Calculated properties

ZnO (zinc(II) oxide) [P6₃mc], wurtzite phase, under uniaxial tensile stress in the [101̄1] direction; r²SCAN; lateral strain normal to both the tensile axis and [1̄21̄0] at 15% elongation: -7.5 %; lateral strain normal to both the tensile axis and [1̄21̄0] at 17.5% elongation: -9.2 %; lateral strain normal to both the tensile axis and [1̄21̄0] at 18.8% elongation: -10.4 %; lateral strain normal to both the tensile axis and [1̄21̄0] at 20% elongation: -11.7 %; lateral strain normal to both the tensile axis and [1̄21̄0] at 20.6% elongation: -12.7 %
decomposition of Al(CH₃)₂Cl* to Al(CH₃)₂* + Cl* over aluminum-terminated Al₃Ta(110) with preadsorbed fluorine (15.1 atoms/nm²), in-plane cell area 1.4 nm²; RPBE//rev-vdW-DF2 (remark: the surface itself rearranges; the layer rearranges into a lower form than its reference; the layer has a lower arrangement that the search missed; counts from the reactant's rearranged layer; the search may have missed a lower arrangement of the layer; may include a further rebuilding of the surface); activation energy from the adsorbed reactant: 0.13 eV
the aqueous cleavage of the Si-O bond of Si(OH)2-O in the ring Si(OH)2O(SiH2O) (a cluster model of strained SiO2) by H2F3⁻, 3 further explicit waters, etchant at 1 mol/L, associative path; r²SCAN-D4/SMD//B3LYP-D4 (remark: this method missed its lab check); ΔG of the reactant complex vs. separated reactants (25 °C): -4.9 kJ/mol; Gibbs free energy of the first transition state (Si-F bond formation) relative to the separated reactants at 25 °C: 13.4 kJ/mol; Gibbs energy of the addition intermediate at 25 °C measured from the isolated reactants: -38.1 kJ/mol; Gibbs energy ΔG of the post-reactive complex relative to the reactants at infinite separation (25 °C): -119.4 kJ/mol
amorphous In-Ga-Zn oxide (In:Ga:Zn = 2:3:1), O atom (bonded to 1 In and 3 Ga; to 1 In and 2 Ga without the defect; 3.53 Å from the defect) at an O vacancy holding two H (charge +2; as one H on metal and a hydroxyl; the missing O was bonded to 1 In and 2 Ga; nearest metals Ga at 1.9 Å, In at 1.9 Å, Ga at 3.1 Å, Ga at 3.2 Å and Ga at 3.6 Å); HSE06 on r²SCAN geometries (remark: such values missed their lab check; a learned potential made the glass; includes a lasting rearrangement of the glass); ¹⁷O quadrupole coupling constant (C_Q): -2.59 MHz
clean AlN(101̄0) slab, surface N atom (bonded to 2 Al, and to C of the adsorbate; 0.1 Å above the adsorbate-free surface's top heavy atom; one of 2 alike) beside reacted hexafluorobutadiene (split into 3 × F (on Al) and C4F3 (on Al and N)), at a coverage of 1.08/nm²; r²SCAN+rVV10 (remark: other products may be lower); shortest N–Al bond length: 1.88 angstrom; longest N–Al bond: 1.93 angstrom; surface–adsorbate N–C bond length: 1.27 angstrom
Ir(CH₂CHCH₂)₂* dissociation to Ir(CH₂CHCH₂)(CH₂CHCH)* + H* at the (100) surface of iridium; optB88-vdW//rev-vdW-DF2 (remark: this method puts whole depositions too far uphill); reaction energy with each species adsorbed separately: -0.35 eV
Ge dangling bond (backed by two O and one Ge) with Sb in place of the Ge near the interface of GeO2 on Ge(001) (model 2), in the amorphous GeO₂, 1.2 Å away from interface 1; HSE06 (remark: one site in one model); total spin magnetisation in charge state 0: 0.00 μB; shortest interatomic distance from the Sb atom to a bonded neighbour, O, charge state 0: 1.952 angstrom; IAO atomic charge of Sb for the defect in charge state 0: 1.18 e
vapor-phase ligand metathesis of GeH₄ with BCl₃ giving GeH₃Cl and BHCl₂; r²SCAN-D4//ωB97X-D3(BJ) (remark: not checked against measurements); enthalpy change of the reaction at 298 K: 12.1 kJ/mol
interstitial O near the interface of SiO2 on the polar faces of 4H-SiC, 3.1 Å into the amorphous SiO2 from interface 1, the Si face, (0001), of 4H-SiC against SiO2, bonded to 1 O + 1 Si at charge 0, bonded to 2 Si at charge -2; HSE06 (remark: one site in one model; a metastable level; this method missed its lab check; includes rebonding); 1D configuration coordinate offset ΔQ, charge states -1/-2: 8.1 amu^½ Å
CuAl₂ (copper dialuminide) [I4/mcm], iridium atoms randomly occupying copper lattice sites, 11.9 defects per 100 lattice sites, i.e. 36% of the Cu sublattice, static lattice, directionally averaged; r²SCAN + Kubo-Greenwood on PBEsol geometries; residual electrical resistivity: 32.5 uOhm cm; concentration-normalised residual resistivity of the defects: 2.7 μΩ cm per % of sites
wurtzite AlN alloyed with Mg and Si at 16.7% and 16.7% of the cation sites, respectively, (0001)-oriented film at +3% epitaxial strain, biaxial, one Al₃₂Mg₈Si₈N₄₈ special quasirandom structure, uniform switching through the hexagonal layered (h-BN-type) phase; r²SCAN+rVV10; anion switching displacement relative to the cations (mean): 1.065 angstrom; average effective charge carried by an anion during switching: -3.07 e
TiAlN₂ [I4₁/amd], V_Al–Cl complex, Cl with 6 N, 3 Ti and 1 Al nearest neighbours, one Ti moved onto an Al site (Ti_Al antisite); r²SCAN; QTAIM atomic charge q(Cl): -0.50 e; Cl Bader volume: 13.6 Å^3